First-principles data

crystal	space group	theory	remark	result
tetragonal FeInO	P4/mmm, No. 123	r²SCAN	With all its spins parallel, the crystal lies 21 meV per spin above this order in r2SCAN+rVV10, which is far more than in the model. So its spins don't follow the model, and none of these values can be relied on	Curie Weiss temperature 247 K
tetragonal Li2EuSiS4	I-42m, No. 121	r²SCAN+U	-	Curie Weiss temperature -5.1 K
Mn4Ta2O9	Cc	r²SCAN	-	Curie Weiss temperature -260 K
V6PtSn	Pm-3	r²SCAN	The state that began with all its spins parallel has lost its moments, and lies 13 meV per spin above this order in r2SCAN, which is far less than parallel spins do in the model. So its spins don't follow the model, and none of these values can be relied on	Curie Weiss temperature -5.3 K
Mn5SnO8	C2	r²SCAN	-	Curie Weiss temperature -399 K
6R-TaSe2	-	r²SCAN	-	Curie Weiss temperature 135 K
tetragonal EuZn2Si2	I4/mmm, No. 139	r²SCAN+U	-	Curie Weiss temperature 11 K
HfCrAs	P-62m	r²SCAN	-	Curie Weiss temperature 298 K
monoclinic Sr2Ir3O8	C2/m, No. 12	r²SCAN	-	Curie Weiss temperature -15 K
rhombohedral Ta3MoSeS7	R3m, No. 160	r²SCAN	-	Curie Weiss temperature 112 K
YFeRhGe2	I-4m2	r²SCAN	-	Curie Weiss temperature -285 K
orthorhombic PdRhO3	Cmmm, No. 65	r²SCAN	-	Curie Weiss temperature 154 K; magnon bandwidth 158 meV; fastest magnon speed 15 km/s; slowest magnon speed 11 km/s
Cr3RuN	Pm-3m	r²SCAN	-	Curie Weiss temperature -1510 K
trigonal EuIr2P2	P3_221, No. 154	r²SCAN+U	-	Curie Weiss temperature -4.6 K
cubic Ba2CeFeO6	Fm-3m, No. 225	r²SCAN	-	Curie Weiss temperature 283 K
Eu4Bi2O	I4/mmm	r²SCAN+U	-	Curie Weiss temperature 38 K
BaOsO3	Pm-3m	r²SCAN	-	Curie Weiss temperature 127 K
Ta2VB6	P6/mmm	r²SCAN	The state that began with all its spins parallel has lost its moments, and lies 1.7 meV per spin above this order in r2SCAN, which is far less than parallel spins do in the model. So its spins don't follow the model, and none of these values can be relied on	Curie Weiss temperature -57 K
hexagonal Zr6CrAl2	P-62m, No. 189	r²SCAN	-	Curie Weiss temperature -498 K
tetragonal Zr4CoSi	P4/mcc, No. 124	r²SCAN	-	Curie Weiss temperature 74 K
tetragonal V2AlSb3	P-4m2, No. 115	r²SCAN	The state that began with all its spins parallel has lost its moments, and lies 2.7 meV per spin above this order in r2SCAN, which is far less than parallel spins do in the model. So its spins don't follow the model, and none of these values can be relied on	Curie Weiss temperature -238 K
tetragonal Ti4CoSn	P4/mcc, No. 124	r²SCAN	-	Curie Weiss temperature 11 K
monoclinic NaAg2TeCl8	P2/m, No. 10	r²SCAN	-	Curie Weiss temperature 183 K; spin wave stiffness 108 meV Å²; exchange stiffness 0.14 pJ/m
tetragonal V2Co2Au	P4/mbm, No. 127	r²SCAN	-	Curie Weiss temperature -5.3 K; fastest magnon speed 55 km/s
orthorhombic EuInBr3	Cmcm, No. 63	r²SCAN+U	-	Curie Weiss temperature 2.0 K
monoclinic PbNb5Se8	C2/m, No. 12	r²SCAN	-	Curie Weiss temperature 7.5 K
Hf3Cu2Au	P4mm	r²SCAN	-	Curie Weiss temperature 62 K
Nb2FeIn	P4/mmm	r²SCAN	-	Curie Weiss temperature -166 K
rhombohedral MgMnO2	R-3m, No. 166	r²SCAN	-	Curie Weiss temperature -320 K
trigonal Tl2FePd3S6	P-3m1, No. 164	r²SCAN	-	Curie Weiss temperature -6.7 K
tetragonal VPd5Zn	P4/mmm, No. 123	r²SCAN	-	Curie Weiss temperature -145 K
hexagonal Sc2Mn3Rh	P6_3/mmc, No. 194	r²SCAN	-	Curie Weiss temperature -911 K